DFT results

Crystal & Symmetry & Theory & Result \\
\hline
Cu2Al2Ge & P-3m1 & r2SCAN & mean atomic volume 15.2 Å³/atom \\
LiTaIrGa & F-43m & HSE06 & theoretical bandgap 1.45 eV \\